[HSE12] (110) Sn₄Co surface [I4₁/acd], 4.3 Å film: computed band gap = 0.0 eV
[r²SCAN+SOC] IrAgCs₂Cl₆ [Fm3̄m]: computed band gap = 0.9 eV
[HSE06 hybrid DFT] AgIn [P21/m], (100) surface, 13.0 Å film: computed band gap = 0.0 eV
[HSEsol] (001) orthorhombic EuI₂ surface [Pbca], 8.1 Å film: computed band gap = 3.0 eV
[SOGGA11-X] LaTaO4 [P2/c]: computed band gap = 7.7 eV
[HSEsol] (101) GaRuSr surface [P4/nmm], 3.8 Å film: computed band gap = 0.0 eV
[r2SCAN meta-GGA] NbB [Fm3̄m]: computed band gap = 0.0 eV; vs experiment: NbB (B_f, Cmcm): band gap = 0 eV (a metal, no gap)
[HSE12s] (110) Pd₃CoFe₂ surface [P4/mmm], 5.6 Å film: computed band gap = 0.0 eV